Task: estimate the r²SCAN+rVV10 result for CrCl₂ in P4̄m2 (remark: the magnetic order is undecided).
Answer: magnetic moment 1.33 μB/atom

Task: estimate the r2SCAN meta-GGA result for Sr₃Sc₂O₆ in I4/mmm.
Answer: magnetic moment 0.00 μB/atom

Task: estimate the HSE06+D3 result for In₂TeO₆ in P4₂/mnm.
Answer: magnetic moment 0.00 μB/atom

Task: estimate the r2SCAN meta-GGA result for AgTe in Fm3̄m.
Answer: magnetic moment 0.00 μB/atom

Task: estimate the r²SCAN+rVV10 result for α-SnS.
Answer: magnetic moment 0.00 μB/atom

Task: estimate the r2SCAN meta-GGA result for CuGeP₂ in I4̄2d.
Answer: magnetic moment 0.00 μB/atom

Q: What does r²SCAN+rVV10 give for AgAlSeS in P3m1?
A: The magnetic moment is 0.00 μB/atom.

Task: estimate the r2SCAN meta-GGA result for HfCuSi₂ in P4/nmm.
Answer: magnetic moment 0.00 μB/atom